Simulation summary

Calculations on the (101) surface of Nb5Ga3 in I4/mcm (9.0 Å film) with r²SCAN yield a surface energy γ of 2.24 J/m2. With N12, we obtain for substitutional Sb on the Sn site (Sb$_{\mathrm{Sn}}$) (5-fold site) in orthorhombic Sn$_{2}$Rh$_{2}$Sr in Cmme, orthorhombic (1/12 substitution) a D(E) averaged from about 0.4 eV below to about 0.4 eV above E$_{F}$ of 0.621 states/eV per atom.